According to r2SCAN, rhombohedral Mo5Ti2 [#166] has a lattice constant a of 4.437 Å and a lattice constant c of 19.23 Å.
According to HSE06, the (010) surface of CaHOAt [C2/m] (8.3 Å film) has an electron affinity of 2.0 eV.
At the r2SCAN level, a (1 1 0)-oriented surface of anti-PbCl2-type cesium sulfide (film 13.5 angstroms in thickness) shows an ionization potential of 2.7 eV.
According to r2SCAN, Al substituting for Zn in rhombohedral Zn3Cu4 [#148] (1 in every 12 substituted) has a density of states within about 0.4 eV of the Fermi level of 0.255 states/eV per atom.
According to HSE06, rhombohedral InKI3 [#146] has a calculated band gap of 1.4 eV.
According to HISS, tetragonal CuRhTi6 [#139] has a density of states within about 0.2 eV of the Fermi level of 0.581 states/eV per atom.
At the HSE06 level, the (11-20) surface of Ge3Si2C [P3m1] (3.7 Å film) shows an electron affinity of 4.1 eV.
According to PBEsol, Ge substituting for In (site 4 of 4) in rhombohedral In4CdP4S [#160] (1 in every 16 substituted) has a substitution energy of 1.0 eV.
According to PBEsol, a (0001)-oriented surface of rhombohedral CoRu4 [#166] (film 10.6 angstroms in thickness) (remark: doubtful) has a largest spin moment on one atom of 1.146 μB.
At the r2SCAN level, a neutral Mo-on-Ta antisite (next to 5 Mo and 9 Ta) in tetragonal MoTa [#129] (32-site supercell) shows a density of states within about 0.4 eV of the Fermi level of 0.640 states/eV per atom.
At the HISS level, a (1 1 0)-oriented surface of monoclinic IrCaB [#12] (film 10.9 angstroms in thickness) shows a calculated band gap of 0.0 eV.
According to r²SCAN+SOC, Zr3Au [P4/mmm] (remark: doubtful) has a mean Fermi velocity of 2.828 10⁵ m/s.
According to optB88-vdW, Ba substituting for Ca (next to 6 Au and 2 Pd) in monoclinic Au5PdCa6 [#12] (1 in every 18 substituted) (remark: doubtful: it includes the strain energy of another functional's geometry) has a substitution energy of 0.6 eV.
According to HISS+SOC, an atomically thin sheet of monoclinic Sn2HfS2Se4 [#12] (2-layer-thick film) has an ionization potential of 6.7 eV.
At the r2SCAN level, Ge substituting for Sn (site 2 of 2) in AgSn4Sb5 [I4/mmm] (1 in 20) (remark: doubtful: the cells may differ in a second way, such as a distortion that only some of them made, so their differences needn't come from the stated change) shows a density of states within about 0.4 eV of the Fermi level of 0.457 states/eV per atom.
According to PBEsol, the (100) surface of YPt2GaGe [P4/nmm] (8.3 Å film) (remark: doubtful) has a density of states within about 0.2 eV of the Fermi level of 0.475 states/eV per atom.